| Crystal | Space group | Case | Functional | Remark | Result |
|---|---|---|---|---|---|
| MnS$_{5}$F | P1 | - | rVV10 | - | total magnetic moment per atom 0.50 μ_B/atom |
| Ti$_{4}$CuZn | - | (110)-oriented film, about 10 Å thick, with Ag for the outermost Cu | DFT-PBEsol | - | total magnetic moment per atom 0.25 μ_B/atom |
| CaMg$_{3}$Mo$_{4}$O$_{16}$ | C2 | - | TM | doubtful: it includes the strain energy of another functional's geometry | E$_{mix}$ (ref. MgMoO$_{4}$ and CaMoO$_{4}$, both P2/c) 29.03 meV per atom |
| PtTe$_{5}$ | Cmmm | - | HSE12 | - | density of states N(E) averaged over approximately E$_{F}$ ± 0.2 eV 0.217 states/eV per atom |
| Ti$_{3}$V$_{3}$Pt$_{2}$ | R32 | - | PBEsol+DMFT | - | largest local d moment surviving at long times in the paramagnet 0.325 μB; maximum instantaneous local moment of a d shell 1.968 μB; mass enhancement factor 1.290 |
| SnInSbTe4 | R3m | sheet, 2 layers | r2SCAN+rVV10 | doubtful: the gap is so narrow that the bands may be crossed or inverted | calculated energy gap 0.12 eV |
| Sr$_{3}$Cu$_{2}$O$_{7}$ | I4/mmm | barium replacing strontium (9-fold site), 1 in 12 | DFT-PBEsol | - | density of states N(E) averaged over approximately E$_{F}$ ± 0.4 eV 0.589 states/eV per atom |
| ordered Ga$_{0.2}$Al$_{0.8}$As$_{0.2}$Sb$_{0.8}$(11$\bar{2}$0) slab | R3m | 8.6 Å film | vdW-DF3-opt2 | doubtful: it includes the strain energy of another functional's geometry | specific surface energy 0.65 J/m^2 |
| Ni$_{5}$Ge(110) slab | Cmme | 8.1 Å film | BEEF-vdW | - | WF 5.17 eV |
| Y5Ir2Pb | Fmmm | - | DFT-HSE06 | - | density of states N(E) averaged over approximately E$_{F}$ ± 0.4 eV 0.752 states/eV per atom |
| CoNbGe$_{2}$(100) slab | P4/nmm | 5.5 Å film | DFT-HSE06 | - | WF 4.54 eV |
| Ba$_{4}$SrAu | P2$_{1}$/m | - | MACE-MPA-0 (machine-learned potential) | - | cell volume per atom 52.9 A^3/atom |
| 1T-VSe$_{2}$ | P$\bar{3}$m1 | tin replacing vanadium, 1 in 9 | LAK | not the ground state; doubtful | density of states N(E) averaged over approximately E$_{F}$ ± 0.4 eV 0.619 states/eV per atom |
| U$_{2}$RhC$_{2}$ | I4/mmm | boron replacing carbon, 1 in 10 | BEEF-vdW | doubtful: it includes the strain energy of another functional's geometry | substitutional energy 0.94 eV |
| PdAuAl$_{2}$ | Pmn2$_{1}$ | - | BEEF-vdW | - | cell volume per atom 16.8 A^3/atom |
| BeZn2S3 | Imm2 | - | DFT-PBEsol | - | directional harmonic mean hole mass ⟨1/m$_{h}$*⟩⁻¹ 0.454 mₑ; shear modulus (VRH average) 42.54 GPa; VRH-averaged elastic modulus E 109.2 GPa; ν$_{H}$ 0.284; polycrystalline longitudinal sound velocity 6.125 km/s |